| formula | symmetry | system | method | result | expt. |
|---|---|---|---|---|---|
| Ba3BiO | P6_3/mmc | - | r2SCAN | density 6.49 g/cc; decomposition energy (negative if stable) 87 meV/atom; cohesion energy 3.91 eV/atom; electronic DOS g(EF) 0.63 per eV per atom | - |
| Lu2Ge2O7 | C2/m | - | r2SCAN | density 6.76 g/cc; decomposition energy (negative if stable) 28 meV/atom; cohesion energy 6.11 eV/atom | - |
| NaBiTe2 | R-3m | - | r2SCAN | density 6.13 g/cc; decomposition energy (negative if stable) -57 meV/atom; cohesion energy 2.62 eV/atom | - |
| AgHg2InTe4 | I-42m | - | r2SCAN+rVV10 | density 6.91 g/cc; decomposition energy (negative if stable) 1 meV/atom; cohesion energy 2.41 eV/atom | - |
| BiGeTe3 | P-31m | - | r2SCAN+rVV10 | density 6.48 g/cc; decomposition energy (negative if stable) -28 meV/atom; cohesion energy 3.01 eV/atom | - |
| MnCuGa | P6_3/mmc | - | r2SCAN | density 7.57 g/cc; decomposition energy (negative if stable) -2 meV/atom; cohesion energy 3.51 eV/atom; electronic DOS g(EF) 0.28 per eV per atom | - |
| antifluorite rubidium oxide | - | - | r2SCAN+rVV10 | density 4.14 g/cc; decomposition energy (negative if stable) -153 meV/atom; cohesion energy 2.63 eV/atom | density = 4 g/cm³ (cubic, 298 K), cohesive energy = 2.57 eV per atom |
| Nb2Co | I4/mcm | - | r2SCAN | density 8.80 g/cc; decomposition energy (negative if stable) -9 meV/atom; cohesion energy 5.96 eV/atom; electronic DOS g(EF) 0.83 per eV per atom | - |
| YNiC2 | Amm2 | - | PBEsol | density 6.03 g/cc; decomposition energy (negative if stable) -69 meV/atom; electronic DOS g(EF) 0.30 per eV per atom | - |
| LaScNi2Si2 | P-3m1 | - | r2SCAN | density 5.63 g/cc; decomposition energy (negative if stable) -4 meV/atom; electronic DOS g(EF) 0.41 per eV per atom | - |
| TlPt2Se3 | P-3m1 | - | r2SCAN | density 9.51 g/cc; decomposition energy (negative if stable) -61 meV/atom; cohesion energy 4.03 eV/atom | - |
| perovskite lanthanum scandate | - | - | r2SCAN | density 5.79 g/cc; decomposition energy (negative if stable) -62 meV/atom; cohesion energy 7.12 eV/atom | density = 5.786 g/cm³ (perovskite, from unit-cell volume) |
| KNaSe | Pnma | - | r2SCAN+rVV10 | density 2.85 g/cc; decomposition energy (negative if stable) -44 meV/atom; cohesion energy 2.90 eV/atom | - |
| α-iron tetraphosphide | - | - | r2SCAN | density 4.16 g/cc; decomposition energy (negative if stable) 6 meV/atom; cohesion energy 3.99 eV/atom | density = 4.133 g/cm³ (monoclinic) |
| NbSb2AsO8 | Pc | NM calculation | r2SCAN+rVV10 | density 6.08 g/cc; cohesion energy 5.01 eV/atom | - |
| CaCdSn | P-62m | - | r2SCAN | density 5.68 g/cc; decomposition energy (negative if stable) 15 meV/atom; cohesion energy 2.71 eV/atom; electronic DOS g(EF) 0.11 per eV per atom | - |
| Mg2CdZn2Se5 | Imm2 | - | r2SCAN | density 4.51 g/cc; decomposition energy (negative if stable) 14 meV/atom; cohesion energy 3.08 eV/atom | - |
| Sc4Mg3Zn | P4/mmm | - | r2SCAN | density 3.00 g/cc; decomposition energy (negative if stable) 10 meV/atom; cohesion energy 2.96 eV/atom; electronic DOS g(EF) 0.83 per eV per atom | - |
| CaGeN | C2/m | - | r2SCAN | density 4.07 g/cc; decomposition energy (negative if stable) 274 meV/atom; cohesion energy 4.12 eV/atom | - |
| NdMg5Sb4 | P-3m1 | - | r2SCAN+rVV10 | density 4.63 g/cc; decomposition energy (negative if stable) 12 meV/atom; electronic DOS g(EF) 0.23 per eV per atom | - |
| BeAl2SiN4 | I-42m | - | r2SCAN | density 3.25 g/cc; decomposition energy (negative if stable) 50 meV/atom; cohesion energy 5.82 eV/atom | - |
| K2TiSi3O9 | R3 | - | r2SCAN+rVV10 | density 2.79 g/cc; decomposition energy (negative if stable) 13 meV/atom; cohesion energy 6.12 eV/atom | - |
| Y5Te7 | C2/m | - | r2SCAN+rVV10 | density 5.81 g/cc; decomposition energy (negative if stable) 34 meV/atom; cohesion energy 4.92 eV/atom; electronic DOS g(EF) 0.23 per eV per atom | - |
| Hf4GeSi3 | P21/m | - | r2SCAN | density 10.50 g/cc; decomposition energy (negative if stable) 6 meV/atom; cohesion energy 6.23 eV/atom; electronic DOS g(EF) 0.18 per eV per atom | - |